Computed values

| Formula | Symmetry | System | Theory | Result |
|---|---|---|---|---|
| TaWMo2Se8 | P3m1 | - | vdW-DF2 | calculated VBM–CBM gap 0.0 eV |
| ZnMgO<sub>2</sub> | R-3m, no. 166 | under uniaxial strain of +1.5% in the [11-20] direction | PBEsol+D3 | strain-induced change in total energy 1.641 meV atom⁻¹; uniaxial normal stress (compression negative) 3.740 GPa |